GaHg2NaS4 (space group I-42m), +0.75% biaxial strain in the (001) plane; hybrid DFT (HSE06); a-axis lattice constant 6.128 Å; lattice parameter c 10.50 Å; mass per unit volume 5.238 g/cm3; average distance from each atom to its closest neighbor 2.412 Å; shortest Na–neighbor distance in the first coordination shell 2.735 Å; maximum distance from Na to its first-shell neighbors 2.735 Å